[HSE06 + SOC] CuGa3As2Te2 [P-4m2], electrons: Seebeck coefficient α for a doping density of 1e+18/cm³ at 300 K = -309 μV/K, Seebeck coefficient α for a doping density of 1e+19/cm³ at 300 K = -153 μV/K, Seebeck coefficient α for a doping density of 1e+20/cm³ at 300 K = -53 μV/K
[r2SCAN + SOC] tetragonal strontium carbide, electron carriers: Seebeck coefficient α for a doping density of 1e+18/cm³ at 300 K = -478 μV/K, Seebeck coefficient α for a doping density of 1e+19/cm³ at 300 K = -282 μV/K, Seebeck coefficient α for a doping density of 1e+20/cm³ at 300 K = -112 μV/K, Seebeck coefficient α for a doping density of 1e+21/cm³ at 300 K = -27 μV/K
[HSE06 + SOC] SrH4P2O6 [P-1], holes (remark: The holes are so heavy that they may hop rather than move in bands, which the calculation assumes): Seebeck coefficient α for a doping density of 1e+18/cm³ at 300 K = 767 μV/K, Seebeck coefficient α for a doping density of 1e+19/cm³ at 300 K = 569 μV/K, Seebeck coefficient α for a doping density of 1e+20/cm³ at 300 K = 371 μV/K, Seebeck coefficient α for a doping density of 1e+21/cm³ at 300 K = 176 μV/K
[r2SCAN + SOC] Sb4O5Cl2 [P21/c], electrons: Seebeck coefficient α for a doping density of 1e+18/cm³ at 300 K = -518 μV/K, Seebeck coefficient α for a doping density of 1e+19/cm³ at 300 K = -324 μV/K, Seebeck coefficient α for a doping density of 1e+20/cm³ at 300 K = -155 μV/K, Seebeck coefficient α for a doping density of 1e+21/cm³ at 300 K = -55 μV/K
[HSE06 + SOC] In2O3 [Pbcn], holes: Seebeck coefficient α for a doping density of 1e+18/cm³ at 300 K = 811 μV/K, Seebeck coefficient α for a doping density of 1e+19/cm³ at 300 K = 613 μV/K, Seebeck coefficient α for a doping density of 1e+20/cm³ at 300 K = 416 μV/K, Seebeck coefficient α for a doping density of 1e+21/cm³ at 300 K = 230 μV/K
[HSE06 + SOC] SrZnSn [P6_3/mmc], electron carriers: Seebeck coefficient α for a doping density of 1e+18/cm³ at 300 K = -29 μV/K, Seebeck coefficient α for a doping density of 1e+19/cm³ at 300 K = -32 μV/K, Seebeck coefficient α for a doping density of 1e+20/cm³ at 300 K = -51 μV/K, Seebeck coefficient α for a doping density of 1e+21/cm³ at 300 K = -64 μV/K
[r2SCAN + SOC] tetragonal double perovskite Sr2GaSbO6, p-type conduction: Seebeck coefficient α for a doping density of 1e+18/cm³ at 300 K = 724 μV/K, Seebeck coefficient α for a doping density of 1e+19/cm³ at 300 K = 525 μV/K, Seebeck coefficient α for a doping density of 1e+20/cm³ at 300 K = 328 μV/K, Seebeck coefficient α for a doping density of 1e+21/cm³ at 300 K = 139 μV/K
[HSE06 + SOC] Ca4SiN4 [P2_1/c], p-type conduction: Seebeck coefficient α for a doping density of 1e+18/cm³ at 300 K = 676 μV/K, Seebeck coefficient α for a doping density of 1e+19/cm³ at 300 K = 478 μV/K, Seebeck coefficient α for a doping density of 1e+20/cm³ at 300 K = 283 μV/K, Seebeck coefficient α for a doping density of 1e+21/cm³ at 300 K = 99 μV/K
[HSE06 + SOC] Ba4SrTe5 [R-3m], electron carriers: Seebeck coefficient α for a doping density of 1e+18/cm³ at 300 K = -484 μV/K, Seebeck coefficient α for a doping density of 1e+19/cm³ at 300 K = -288 μV/K, Seebeck coefficient α for a doping density of 1e+20/cm³ at 300 K = -115 μV/K, Seebeck coefficient α for a doping density of 1e+21/cm³ at 300 K = -31 μV/K
[HSE06 + SOC] Pb8Zn(BO3)6 [R-3], p-type conduction: Seebeck coefficient α for a doping density of 1e+18/cm³ at 300 K = 630 μV/K, Seebeck coefficient α for a doping density of 1e+19/cm³ at 300 K = 432 μV/K, Seebeck coefficient α for a doping density of 1e+20/cm³ at 300 K = 241 μV/K, Seebeck coefficient α for a doping density of 1e+21/cm³ at 300 K = 83 μV/K
[r2SCAN + SOC] GeIrTe [P21/c], electrons (remark: The undoped crystal's own electrons and holes change the coefficient by 10 μV/K or more up to 10¹⁸ per cm³ at 900 K, and the second set's often at heavier doping and lower temperature too. Those values hang on the gap, and on giving electrons and holes the same relaxation time. r2SCAN usually makes a gap too narrow. HSE06 gives these bands a gap of 1.32 eV): Seebeck coefficient α for a doping density of 1e+18/cm³ at 300 K = -430 μV/K, Seebeck coefficient α for a doping density of 1e+19/cm³ at 300 K = -250 μV/K, Seebeck coefficient α for a doping density of 1e+20/cm³ at 300 K = -154 μV/K, Seebeck coefficient α for a doping density of 1e+21/cm³ at 300 K = -93 μV/K
[HSE06 + SOC] defect chalcopyrite cadmium thiogallate [I-4], electron carriers: Seebeck coefficient α for a doping density of 1e+18/cm³ at 300 K = -309 μV/K, Seebeck coefficient α for a doping density of 1e+19/cm³ at 300 K = -133 μV/K, Seebeck coefficient α for a doping density of 1e+20/cm³ at 300 K = -35 μV/K
[r2SCAN + SOC] Cu2CdO4 [I4_1/amd], p-type conduction (remark: The undoped crystal's own electrons and holes change the coefficient by 10 μV/K or more up to 10¹⁹ per cm³ at 600 K and up to 10²⁰ at 900 K, and the second set's often at heavier doping and lower temperature too. Those values, of which some even have their sign reversed, hang on the gap, and on giving electrons and holes the same relaxation time. r2SCAN usually makes a gap too narrow. HSE06 gives these bands a gap of 2.40 eV): Seebeck coefficient α for a doping density of 1e+18/cm³ at 300 K = 774 μV/K, Seebeck coefficient α for a doping density of 1e+19/cm³ at 300 K = 576 μV/K, Seebeck coefficient α for a doping density of 1e+20/cm³ at 300 K = 381 μV/K, Seebeck coefficient α for a doping density of 1e+21/cm³ at 300 K = 202 μV/K
[r2SCAN + SOC] sodium tetrafluoroaurate [I4/mcm], p-type conduction: Seebeck coefficient α for a doping density of 1e+18/cm³ at 300 K = 762 μV/K, Seebeck coefficient α for a doping density of 1e+19/cm³ at 300 K = 564 μV/K, Seebeck coefficient α for a doping density of 1e+20/cm³ at 300 K = 368 μV/K, Seebeck coefficient α for a doping density of 1e+21/cm³ at 300 K = 189 μV/K
[HSE06 + SOC] calcium hydroxide [C2/c], p-type conduction: Seebeck coefficient α for a doping density of 1e+18/cm³ at 300 K = 656 μV/K, Seebeck coefficient α for a doping density of 1e+19/cm³ at 300 K = 458 μV/K, Seebeck coefficient α for a doping density of 1e+20/cm³ at 300 K = 268 μV/K, Seebeck coefficient α for a doping density of 1e+21/cm³ at 300 K = 122 μV/K
[HSE06 + SOC] 2H-tungsten ditelluride, electron carriers: Seebeck coefficient α for a doping density of 1e+18/cm³ at 300 K = -562 μV/K, Seebeck coefficient α for a doping density of 1e+19/cm³ at 300 K = -366 μV/K, Seebeck coefficient α for a doping density of 1e+20/cm³ at 300 K = -189 μV/K, Seebeck coefficient α for a doping density of 1e+21/cm³ at 300 K = -64 μV/K
[HSE06 + SOC] ScTaO4 [P21/c], electrons: Seebeck coefficient α for a doping density of 1e+18/cm³ at 300 K = -513 μV/K, Seebeck coefficient α for a doping density of 1e+19/cm³ at 300 K = -318 μV/K, Seebeck coefficient α for a doping density of 1e+20/cm³ at 300 K = -148 μV/K, Seebeck coefficient α for a doping density of 1e+21/cm³ at 300 K = -32 μV/K
[r2SCAN + SOC] CaCu4As2 [R-3m], electron carriers (remark: The undoped crystal's own electrons and holes change the coefficient by 10 μV/K or more up to 10²¹ per cm³ at 300 K, up to 10²¹ at 600 K and up to 10²¹ at 900 K, and the second set's often at heavier doping and lower temperature too. Those values hang on the overlap, and on giving electrons and holes the same relaxation time. r2SCAN can close a real gap. HSE06 gives these bands no gap): Seebeck coefficient α for a doping density of 1e+18/cm³ at 300 K = -10 μV/K, Seebeck coefficient α for a doping density of 1e+19/cm³ at 300 K = -10 μV/K, Seebeck coefficient α for a doping density of 1e+20/cm³ at 300 K = -10 μV/K, Seebeck coefficient α for a doping density of 1e+21/cm³ at 300 K = -6 μV/K
[r2SCAN + SOC] barium calcium carbonate [P321], electron carriers: Seebeck coefficient α for a doping density of 1e+18/cm³ at 300 K = -501 μV/K, Seebeck coefficient α for a doping density of 1e+19/cm³ at 300 K = -305 μV/K, Seebeck coefficient α for a doping density of 1e+20/cm³ at 300 K = -129 μV/K, Seebeck coefficient α for a doping density of 1e+21/cm³ at 300 K = -29 μV/K
[HSE06 + SOC] Li2CaHfF8 [I-4], electron carriers (remark: The electrons are so heavy that they may hop rather than move in bands, which the calculation assumes): Seebeck coefficient α for a doping density of 1e+18/cm³ at 300 K = -806 μV/K, Seebeck coefficient α for a doping density of 1e+19/cm³ at 300 K = -607 μV/K, Seebeck coefficient α for a doping density of 1e+20/cm³ at 300 K = -409 μV/K, Seebeck coefficient α for a doping density of 1e+21/cm³ at 300 K = -207 μV/K
[r2SCAN + SOC] Ba5PtSe4 [I4/mmm], p-type conduction (remark: The undoped crystal's own electrons and holes change the coefficient by 10 μV/K or more up to 10¹⁸ per cm³ at 900 K, and the second set's often at heavier doping and lower temperature too. Those values hang on the gap, and on giving electrons and holes the same relaxation time. r2SCAN usually makes a gap too narrow. HSE06 gives these bands a gap of 1.75 eV): Seebeck coefficient α for a doping density of 1e+18/cm³ at 300 K = 583 μV/K, Seebeck coefficient α for a doping density of 1e+19/cm³ at 300 K = 387 μV/K, Seebeck coefficient α for a doping density of 1e+20/cm³ at 300 K = 208 μV/K, Seebeck coefficient α for a doping density of 1e+21/cm³ at 300 K = 97 μV/K
[r2SCAN + SOC] SnTa2O6 [C2/m], electrons: Seebeck coefficient α for a doping density of 1e+18/cm³ at 300 K = -585 μV/K, Seebeck coefficient α for a doping density of 1e+19/cm³ at 300 K = -389 μV/K, Seebeck coefficient α for a doping density of 1e+20/cm³ at 300 K = -205 μV/K, Seebeck coefficient α for a doping density of 1e+21/cm³ at 300 K = -66 μV/K
[HSE06 + SOC] AgGeSiP3 [Cm], electron carriers: Seebeck coefficient α for a doping density of 1e+18/cm³ at 300 K = -442 μV/K, Seebeck coefficient α for a doping density of 1e+19/cm³ at 300 K = -256 μV/K, Seebeck coefficient α for a doping density of 1e+20/cm³ at 300 K = -119 μV/K, Seebeck coefficient α for a doping density of 1e+21/cm³ at 300 K = -44 μV/K
[HSE06 + SOC] MgCdS2 [P-4m2], electron carriers: Seebeck coefficient α for a doping density of 1e+18/cm³ at 300 K = -306 μV/K, Seebeck coefficient α for a doping density of 1e+19/cm³ at 300 K = -130 μV/K, Seebeck coefficient α for a doping density of 1e+20/cm³ at 300 K = -34 μV/K